Calculated properties

Within r2SCAN+rVV10, monoclinic P21/c Hf0.5Zr0.5O2 with 6.25% cation-site Al doping and 1.56% of O sites vacant for charge compensation (fully relaxed Hf15Zr15Al2O63 supercell, one special quasi-random structure) is found to have a beta angle of the monoclinic unit cell of 99.3 ° and a unit-cell volume per cation site of 34.40 Å3.

Within rev-vdW-DF2//r2SCAN+rVV10, SiH2(NHtBu)2 adsorbed on Si0.5Ge0.5(100)-(2×1), with one Cl on each dimer atom (coverage 0.41 per nm², intact) (remark: not checked against measurements; one random arrangement of the alloy) is found to have an electronic adsorption energy ΔE_ads, exothermic negative of -0.45 eV.